| Compound | System | Method | Remark | Energy of reaction with the products at infinite separation [eV] | Energy change on desorption of the gaseous product [eV] | E_des of the product from its lowest-energy adsorbed state found [eV] |
|---|---|---|---|---|---|---|
| Mo(110) with 3.6 F/nm² on the terrace | etch step *MoO + *F → MoOF(g) (the Mo is an adatom, and takes F from the terrace), 1.12 nm² cell | RPBE//r2SCAN+rVV10 | not checked against measurements; the open-shell product is less sure | 3.67 | 4.04 | 4.49 |